Calculated properties

Formula & Symmetry & Case & Functional & Remark & Result \\
\hline
amorphous In-Ga-Zn-O (In:Ga:Zn = 1:1:2) & - & Zn atom (bonded to 4 O at 1.93 to 2.06 Å), pristine, quenched model 5 & HSE06 on r2SCAN geometries & such values missed their lab check; a learned potential made the glass & C_Q(⁶⁷Zn) 17.4 MHz \\
La$_{2}$Al$_{2}$I & P6$_{3}$/mmc & relaxed using the r2SCAN functional & DFT (PBEsol) & without dispersion, so weakly bound layers or chains may lie too far apart & ⟨v$_{F}$⟩ 4.57 ×10⁵ m/s \\
bare tungsten(110) & - & tricarbonyl(1,3-cyclohexadiene)ruthenium adsorbed, supercell area of 1.13 nm² & rev-vdW-DF2//r2SCAN+rVV10 & this method missed its lab check on desorption & molecular E$_{ads}$, negative for exothermic adsorption -5.04 eV \\
amorphous In-Ga oxide (In:Ga = 1:2) & - & O atom (of a hydroxyl; neighbours Ga at 1.92 Å (which has 5 O), Ga at 2.04 Å (5 O); H at 0.973 Å; 0.97 Å from the defect) at interstitial H (charge +1; as a hydroxyl; nearest metals Ga at 2.4 Å, Ga at 2.4 Å, Ga at 2.7 Å, Ga at 2.8 Å and Ga at 3.0 Å) & r2SCAN meta-GGA & such values missed their lab check; a learned potential made the glass; includes a lasting rearrangement of the glass & oxygen-17 quadrupolar coupling C_Q -6.06 MHz; electric field gradient asymmetry parameter 0.61 \\